Computed values

[DFT-r2SCAN] Ga₅InN₆ (P2/m, no. 10): average of the 6 shortest interatomic distances from the Ga site = 2.138 Å